{"compound": "trigonal aluminum gallium nitride (AlGa3N4)", "space_group": "#156", "system": "carbon dopant on a nitrogen site (site 4 of 4), 1 in 16", "method": "PBE+D3(BJ)", "remark": "doubtful: it includes the strain energy of another functional's geometry", "substitution energy [eV]": 3.5}
{"compound": "trigonal GeSi2", "space_group": "#164", "system": "gallium dopant on a germanium site, 1 in 8", "method": "DFT (PBE)", "substitution energy [eV]": 0.5}
{"compound": "rhombohedral Sn3Ge3N8", "space_group": "#146", "system": "oxygen dopant on a nitrogen site (next to 3 Sn), 1 in 16", "method": "SevenNet-0 (machine-learned potential)", "substitution energy [eV]": -2.8}
{"compound": "rhombohedral Ru4GeSi3", "space_group": "#146", "system": "indium dopant on a germanium site, 1 in 4", "method": "PET-OMAD-S+D3(BJ) (machine-learned potential)", "substitution energy [eV]": 1.7}
{"compound": "Heusler VMn2Al", "system": "indium dopant on an aluminum site, 1 in 8", "method": "PET-OMat-S (machine-learned potential)", "substitution energy [eV]": 1.9}
{"compound": "trigonal TiMoS2Te2", "space_group": "#156", "system": "antimony dopant on a sulfur site (next to 3 Mo), 1 in 8", "method": "MACE-MPA-0 (machine-learned potential)", "remark": "doubtful: it includes the strain energy of another functional's geometry", "substitution energy [eV]": 1.4}
{"compound": "trigonal sodium silver chloride (NaAgCl2)", "space_group": "#156", "system": "zinc dopant on a silver site (site 2 of 3), 1 in 9", "method": "DFT (PBEsol)", "substitution energy [eV]": 0.6}
{"compound": "rhombohedral magnesium zinc sulfide (Mg2Zn3S5)", "space_group": "#160", "system": "antimony dopant on a magnesium site (site 2 of 2), 1 in 8", "method": "DFT (PBEsol)", "substitution energy [eV]": 4.6}
{"compound": "trigonal Zn6S2Se3Te", "space_group": "#156", "system": "arsenic dopant on a selenium site (site 1 of 3), 1 in 9", "method": "DFT (PBEsol)", "substitution energy [eV]": 1.8}
{"compound": "hexagonal La2O3", "space_group": "P-3m1", "system": "F substituting for O (4-fold site), 1 in 18", "method": "DFT (PBEsol)", "substitution energy [eV]": 0.9}
{"compound": "orthorhombic tantalum niobium phosphide (TaNbP2)", "space_group": "#44", "system": "sulfur dopant on a phosphorus site (next to 4 Nb and 2 Ta), 1 in 18", "method": "r²SCAN+D3(BJ)", "remark": "doubtful", "substitution energy [eV]": -0.4}
{"compound": "zinc-blende GaSb", "space_group": "F-43m", "system": "Se substituting for Sb, 1 in 16", "method": "DFT (PBE)", "substitution energy [eV]": -0.1}
{"compound": "tetragonal lanthanum ruthenium silicide (LaRuSi)", "space_group": "#129", "system": "antimony dopant on a silicon site, 1 in 8", "method": "DFT (r2SCAN)", "substitution energy [eV]": 0.3}
{"compound": "stishovite (SiO2)", "space_group": "P42/mnm", "system": "Sn substituting for Si, 1 in 16", "method": "PBEsol+D3(BJ)", "remark": "doubtful: it includes the strain energy of another functional's geometry", "substitution energy [eV]": 4.6}
{"compound": "tr3-CaSi2", "system": "arsenic dopant on a silicon site, 1 in 32", "method": "DFT (PBE)", "remark": "doubtful: it includes the strain energy of another functional's geometry", "substitution energy [eV]": -0.2}
{"compound": "tetragonal TaNbGa6 intermetallic", "space_group": "#123", "system": "cadmium dopant on a gallium site (next to 8 Ga and 4 Ta), 1 in 24", "method": "DFT (r2SCAN)", "substitution energy [eV]": 1.0}
{"compound": "tetragonal SnSi2Ge3", "space_group": "#119", "system": "bismuth dopant on a tin site, 1 in 5", "method": "DFT (LDA)", "substitution energy [eV]": 1.1}
{"compound": "15R-SiC", "space_group": "R3m", "system": "N substituting for C (site 4 of 5), 1 in 20", "method": "DFT (LDA)", "substitution energy [eV]": -0.9}
{"compound": "HfSiC2", "space_group": "Cmc21", "system": "Bi substituting for Si, under +1.5% of biaxial strain in the (10-10) plane (on the ordered crystal's own axes), 1 in 8", "method": "DFT (PBEsol)", "substitution energy [eV]": 3.3}
{"compound": "trigonal molybdenum chromium nitride (Mo3CrN4)", "space_group": "#164", "system": "aluminum dopant on a chromium site, 1 in 4", "method": "SevenNet-l3i5 (machine-learned potential)", "substitution energy [eV]": -0.9}
{"compound": "cubic Ga4As3P", "space_group": "#215", "system": "tellurium dopant on a phosphorus site, 1 in 4", "method": "DFT (PBE)", "remark": "doubtful: it includes the strain energy of another functional's geometry", "substitution energy [eV]": 0.9}
{"compound": "Pd5Ni", "space_group": "P-3m1", "system": "Li substituting for Pd (site 1 of 3), 1 in 20", "method": "PET-OMat-S (machine-learned potential)", "substitution energy [eV]": -1.2}
{"compound": "orthorhombic SbI4", "space_group": "#74", "system": "germanium dopant on an antimony site, 1 in 6", "method": "DFT (LDA)", "substitution energy [eV]": 0.2}
{"compound": "alpha-Si3N4", "system": "bismuth dopant on a silicon site (site 2 of 2), 1 in 12", "method": "DFT (PBEsol)", "substitution energy [eV]": 7.8}
{"compound": "trigonal B2AlAsSb2", "space_group": "#156", "system": "phosphorus dopant on an arsenic site, 1 in 4", "method": "DFT (PBEsol)", "substitution energy [eV]": -0.6}
{"compound": "cubic SnTe", "system": "bromine dopant on a tellurium site, 1 in 16", "method": "PET-MAD-S 1.6 (machine-learned potential)", "substitution energy [eV]": -0.3}
{"compound": "monoclinic magnesium cadmium zinc oxide (Mg2CdZn3O6)", "space_group": "#8", "system": "yttrium dopant on a magnesium site (site 2 of 2), 1 in 6", "method": "r²SCAN+D3(BJ)-ATM+SOC", "remark": "doubtful: it includes the strain energy of another functional's geometry", "substitution energy [eV]": -0.9}
{"compound": "trigonal InGa2PAs2", "space_group": "#156", "system": "cadmium dopant on an indium site, 1 in 4", "method": "PBE+D3", "remark": "doubtful: it includes the strain energy of another functional's geometry", "substitution energy [eV]": 0.4}
{"compound": "trigonal NiCuAl3 intermetallic", "space_group": "#156", "system": "silicon dopant on an aluminum site (next to 6 Al, 2 Cu and 3 Ni), 1 in 18", "method": "DFT (PBE)", "substitution energy [eV]": 0.5}
{"compound": "Bi2Sb2SeTe5", "space_group": "P-1", "system": "Mg substituting for Bi, 1 in 6", "method": "TPSS", "remark": "doubtful: it includes the strain energy of another functional's geometry", "substitution energy [eV]": -1.0}
{"compound": "tetragonal scandium tantalum oxide (ScTaO4)", "space_group": "#119", "system": "nitrogen dopant on an oxygen site (next to 1 Sc and 2 Ta), 1 in 20", "method": "revPBE", "remark": "doubtful: it includes the strain energy of another functional's geometry", "substitution energy [eV]": 4.7}
{"compound": "tetragonal Ti4Nb3Al9 intermetallic", "space_group": "#123", "system": "hafnium dopant on a titanium site (site 2 of 3), 1 in 8", "method": "DFT (PBEsol)", "substitution energy [eV]": 0.3}